Formula	Case	Method	Remark	Result
hydrogen-terminated 4H-SiC(0001) surface with one H bonded to each topmost Si	reaction Si-H* + MoOCl4 → Si-MoOCl3* + HCl, 0.98 nm² surface unit cell, gas-phase pressure of 10 Pa	transition-state theory on optB88-vdW//r2SCAN+rVV10	r2SCAN+rVV10 missed its lab check on sticking probabilities; a lower path may exist; a spin crossing wasn't calculated; a structure isn't fully relaxed; an electron probably moves on adsorption; on the hexagonally stacked one of this polytype's two terraces; the product isn't quite the equation's; with estimated vibrations	log10(r_net / s⁻¹) per site at 150 °C, competing reactions neglected -25.6; log10(r_net / s⁻¹) per site at 250 °C, competing reactions neglected -20.9; log10(r_net / s⁻¹) per site at 350 °C, competing reactions neglected -17.7; log10(r_net / s⁻¹) per site at 450 °C, competing reactions neglected -15.3
amorphous Al2O3 surface bearing 7.2 OH groups per nm²	reaction MoCl5 → MoCl4* + Cl* at a full inhibitor layer of ethanol (bound by EtOH + OH* → C2H5O* + H2O; 5.4 per nm²), less one molecule per cell,, 1.11 nm² surface unit cell, gas-phase pressure of 10 Pa	transition-state theory on rev-vdW-DF2//r2SCAN+rVV10	not checked against measurements; a surface atom is drawn up, over an unknown barrier; from a constrained structure, not a true saddle; one patch of a glass that a learned potential made; the product can fall back, so it assumes a further step that takes 1 s; the slab has a lower form; the true top may be higher; with estimated vibrations	log10(r_net / s⁻¹) per site at 250 °C, competing reactions neglected -15.9; log10(r_net / s⁻¹) per site at 400 °C, competing reactions neglected -15.2; log10(r_net / s⁻¹) per site at 550 °C, competing reactions neglected -15.0
amorphous SiO2 surface bearing 4.1 OH groups per nm²	reaction PhCOOH → C7H5O2* + H* (by O-H scission, opening one of the surface's Si-O bonds; PhCOOH = benzoic acid), 1.45 nm² surface unit cell, gas-phase pressure of 10 Pa	transition-state theory on rev-vdW-DF2//r2SCAN+rVV10	this method missed its lab check on sticking probabilities; one patch of a glass that a learned potential made; the product can fall back, so it assumes a further step that takes 1 s; the slab has a lower form; with estimated vibrations	log10(r_net / s⁻¹) per site at 150 °C, competing reactions neglected -9.2; log10(r_net / s⁻¹) per site at 250 °C, competing reactions neglected -9.8; log10(r_net / s⁻¹) per site at 350 °C, competing reactions neglected -10.4; log10(r_net / s⁻¹) per site at 450 °C, competing reactions neglected -10.8
clean (0001) surface of ruthenium	reaction Ru(chd)(CO)3 → Ru(chd)(CO)3* (between the inhibitors; Ru(chd)(CO)3 = tricarbonyl(1,3-cyclohexadiene)ruthenium) at a full inhibitor layer of (dimethylamino)trimethylsilane (bound by SiMe3(NMe2) → SiC5H14N* + ½ H2; 1.9 per nm²), 1.57 nm² surface unit cell, gas-phase pressure of 10 Pa	transition-state theory on r2SCAN+rVV10	not checked against measurements; from a constrained structure, not a true saddle; the inhibitors move aside, over an unknown barrier; the top may be a constrained point on the way into the layer; with estimated vibrations	log10(r_net / s⁻¹) per site at 150 °C, competing reactions neglected 3.3; log10(r_net / s⁻¹) per site at 250 °C, competing reactions neglected 2.3; log10(r_net / s⁻¹) per site at 350 °C, competing reactions neglected 1.6